First-principles data

PET-MAD-S 1.6 (machine-learned potential) gives Tl2MgF4 (I4/mmm) a C11 of 91.89 GPa, a C12 of 33.19 GPa, a C13 of 26.65 GPa, a C33 of 52.39 GPa and a C44 of -1.46 GPa.
PBEsol predicts that CdMg4Se4Te (Imm2) has a min. optical phonon freq. at Γ (imag. as negative) of 34.00 cm-1.
HSE06 predicts that K2CdBr4 (C2/m) has a ΔE_f of -1.54 eV atom⁻¹.
MEAM (force field) predicts that CrNi5 (P4/mmm) has a K_0 of 185 GPa.
PBEsol predicts that Ti2CuAl3 (R-3m) (+1.5% biaxial strain in the (11-20) plane) has an average volume per atom of 15.2 Å^3/atom.
PET-OMat-S (machine-learned potential) gives KAgC2 (P4/mmm) a min. optical phonon freq. at Γ (imag. as negative) of 69.06 cm-1.
HSE06+D3 gives Al2PbBr6 (R3) a crystallographic density D_x of 3.826 g/cm³, an average nearest-neighbor distance of 2.445 Å, a cell length a of 6.944 Å, a c of 23.09 Å and a mean distance between the aluminum site and the 4 closest atoms of 2.396 Å.
SevenNet-0 (machine-learned potential) gives CsRbAu2O4 (Amm2) (at 1 GPa) an average volume per atom of 23.3 Å^3/atom.
r2SCAN gives ThOsH6 (R-3m) (+1% biaxial strain in the (10-10) plane) (remark: without LO-TO splitting) a top zone-centre optical mode of 2113 cm-1.
LDA predicts that V2MnOs2 (I4mm) (remark: doubtful: it includes the strain energy of another functional's geometry) has a formation energy referenced to the I4/mmm phases of V2Mn3 and V2Os3 of -43.46 meV per atom.
r²SCAN+rVV10 gives BeZn3Se3Te (Pmm2) a calculated smallest valence-to-conduction band gap at the same k-point of 1.798 eV.
PBEsol gives AlBNP (Pmc21) (remark: without LO-TO splitting) a top zone-centre optical mode of 888 cm-1.
HSE06 gives BaSr (P-6m2) a density of states within about 0.2 eV of the Fermi energy of 1.277 states/eV per atom and an average band velocity magnitude at E_F of 2.614 10⁵ m/s.
PET-OMAD-S (machine-learned potential) gives Mo2WAl (Fm-3m) a min. optical phonon freq. at Γ (imag. as negative) of 145.3 cm-1.
LDA predicts that CaRhCoP2 (I-4m2) has a ΔE_f of -1.01 eV atom⁻¹.
r2SCAN predicts that Li2MoOF5 (Cm) has a cell length a of 4.894 Å, a b lattice parameter of 8.583 Å, a c of 4.518 Å, a crystallographic density D_x of 3.865 g/cm³, an average nearest-neighbor distance of 1.894 Å and a β angle of the conventional unit cell of 90.17 deg.
HISS predicts that Na3La3S3Te2Se (Cm) (remark: doubtful) has an electron effective mass m* of 0.54 m_0.
PET-OMAD-S (machine-learned potential) predicts that Hf2Ge (I4/mcm) (+3% shear strain between [001] and [110]) has a strain energy per atom of 4.369 meV per atom and a shear stress τ of 2.503 GPa.
HSE06 gives CoAlSi (P21/m) a min. optical phonon freq. at Γ (imag. as negative) of 187.7 cm-1.
r²SCAN+SOC predicts that ReGa (P213) has an average volume per atom of 14.6 Å^3/atom.
r²SCAN+rVV10 gives RhPd (P4/mmm) (on the lattice of RhNi) a density of states within about 0.2 eV of the Fermi energy of 1.154 states/eV per atom and an average band velocity magnitude at E_F of 4.896 10⁵ m/s.
HSE06 predicts that Pt2AuMg3 (P4/mmm) (at 3 GPa) has a calculated E_gap of 0.00 eV.
HSE06 gives CaC2N2Se2 (C2/c) (+1.2% uniaxial strain along [010]) a distance from nitrogen to the furthest atom in its first coordination sphere of 1.171 Å.
LDA predicts that Sn2Sb2Te5 (P-3m1) (remark: doubtful: the gap is so narrow that the bands may be crossed or inverted) has a calculated smallest valence-to-conduction band gap at the same k-point of 0.025 eV.
HSE06 gives SnPbMg2SeTe3 (Pm) a calculated E_gap of 1.50 eV.
SevenNet-0 (machine-learned potential) gives MgBe2ZnS4 (P-42m) (+1% biaxial strain in the (001) plane) a min. optical phonon freq. at Γ (imag. as negative) of 109.6 cm-1.
SevenNet-l3i5+D3(BJ) (machine-learned potential) gives CaIn2O4 (Fd-3m) a ΔE_f of -2.09 eV atom⁻¹.
PBEsol predicts that MgYPdCu (F-43m) has a ΔE_f of -0.47 eV atom⁻¹.
B3LYP gives SnCd4Se5 (I-4) (+1% biaxial strain in the (001) plane) a calculated smallest valence-to-conduction band gap at the same k-point of 2.499 eV.
PBEsol gives Sr2Zn4InGaGe2 (Amm2) a min. optical phonon freq. at Γ (imag. as negative) of 54.84 cm-1.
r2SCAN gives Ag2Au4In (Cm) a mean bond length at the Ag site for 12-fold coordination of 2.932 Å and a mean bond length at the Au site for 12-fold coordination of 2.942 Å.
PBEsol predicts that BaSrCuAs2 (Cmc21) has a density of states within about 0.2 eV of the Fermi energy of 0.615 states/eV per atom.